DFT-r2SCAN predicts that a neutral nitrogen vacancy in AlInN₂ in I4̄2d, tetragonal (simulation box of 32 atoms) has a largest atomic shift in the host crystal of 0.197 angstrom.

DFT (LDA) predicts that the (112̄0) surface plane of zinc silicon nitride in R3m, rhombohedral (9.1 Å slab) has a surface energy of 1.42 J m⁻².

DFT-r2SCAN predicts that a neutral germanium vacancy in CGeSi₂ in P3m1, trigonal (36-atom supercell, referenced to the pure elements) has a formation enthalpy of -0.80 eV.

DFT (LDA) predicts that the (100) surface plane of Al₅As₄P in Imm2, orthorhombic (6.0 Å slab) has an electron affinity of 5.33 eV.

DFT (LDA) gives an isolated sheet of HfSTe in P3m1, trigonal (layer count 2) an average DOS within approximately ±0.2 eV of the Fermi level of 0.217 states/eV per atom.

EAM (force field) gives the (112̄0) surface plane of CuFe in R3̄m, rhombohedral (6.2 Å slab) a surface energy of 1.70 J m⁻².

MACE-MPA-0 (machine-learned potential) gives a neutral Pb vacancy (site 1 of 2) in Pb2ZrTiO6 in P4mm (30-atom cell, from the pure elements) a formation enthalpy of 3.51 eV.

WC gives a neutral arsenic vacancy (site 2 of 4) in AlAs₄Ga₅Sb₂ in P1, triclinic (24-atom supercell, referenced to the pure elements) (remark: doubtful: it includes the strain energy of another functional's geometry) a formation enthalpy of 2.36 eV.

DFT-PBEsol predicts that Au substituting for Mg (site 2 of 2) in MgTiGeO5 in Amm2 (1 in 6) has a total spin magnetic moment of the cell of 1 Bohr magnetons and a largest local magnetic moment (spin contribution) of 0.378 Bohr magnetons.

r2SCAN+D3(BJ)-ATM predicts that a neutral zirconium antisite on the strontium site in O₆Sr₂TiZr in I4/m, tetragonal (40-atom supercell, referenced to the pure elements) (remark: doubtful: it includes the strain energy of another functional's geometry) has a formation enthalpy of 2.67 eV.

DFT (LDA) gives the (0001) surface of Rh3Al in P63/mmc (8.6 Å film) a work function Φ of 4.96 eV.

DFT-PBE predicts that the (010) surface of HfZrSi2 in P21/m (3.8 Å film) (remark: doubtful) has an average DOS within approximately ±0.2 eV of the Fermi level of 0.598 states/eV per atom.